Computed values

crystal, case, theory, remark, mean nearest-neighbor distance of Ca [Å], shortest nearest-neighbor distance of Ca [Å], longest nearest-neighbor distance of Ca [Å], displacement of Ca from the lattice site [Å], magnetic moment per dopant [μB], mean nearest-neighbor distance of the replaced atom in the undoped host [Å]
GaN:Ca (P6₃mc) with [Ca] = 6.1×10²⁰ cm⁻³ (1.39% of Ga sites), "periodic array of neutral dopants, at the undoped r2SCAN lattice, site symmetry 3m", DFT (r2SCAN), not checked against measurements, 2.229, 2.223, 2.246, 0.09, 0.75, 1.948